According to r2SCAN+rVV10, RhTaO4 (I4_1md, No. 109) has an atomic volume of 11.2 Å3/atom.
At the r2SCAN+rVV10 level, SrAcIn4Bi4 (P-3m1, No. 164) shows an atomic volume of 36.5 Å3/atom.